| compound | case | functional | remark | result |
|---|---|---|---|---|
| intermediate of the gas-phase silylation Pt(CH3)2(cod) + Si2Cl6 → Pt(SiCl3)(CH3)(cod) + SiCl3CH3 | singlet, whose only reacting bonds are the old Pt-C and the new Pt-Si; cod: 1,5-cyclooctadiene | ωB97X-D3(BJ) | - | molar entropy at 298 K and 1 bar referenced to the isolated reactants -217.2 J/(mol K); length of the extra platinum-silicon bond connecting the two reaction partners 2.40 Å; Pt–Si Mayer BO (additional inter-reactant bond) 0.78; Hirshfeld fragment charge (first reactant) 0.31 e |
| intermediate formed when SiH4 oxidatively adds to RuH2(PF3)3 in the gas phase to afford RuH3(SiH3)(PF3)3 | singlet spin state, old bonds retained alongside the new | ωB97X-D3(BJ) | - | molar entropy at 298 K and 1 bar referenced to the isolated reactants -163.2 J/(mol K); length of the extra hydrogen-silicon bond connecting the two reaction partners 2.03 Å; Hirshfeld fragment charge (first reactant) 0.10 e |
| product complex of the gas-phase protolysis Ni(CH2CHCH2)Cp + PH3 → Ni(PH2)Cp + CH3CHCH2 | S = 0 | ωB97X-D3(BJ) | - | molar entropy at 298 K and 1 bar referenced to the isolated reactants -145.9 J/(mol K); Hirshfeld fragment charge (first reactant) 0.09 e |
| reactant complex of the gas-phase reaction Mo(N(CH3)2)4 + Si(OH)(NH2)3 → Mo(OSi(NH2)3)(N(CH3)2)3 + HN(CH3)2 | singlet; second reactant: a molecular model of a silanol on nitride; surface modeled: silicon nitride | ωB97X-D3(BJ) | spin-contaminated | molar entropy at 298 K and 1 bar referenced to the isolated reactants -170.1 J/(mol K); Hirshfeld fragment charge (first reactant) 0.08 e |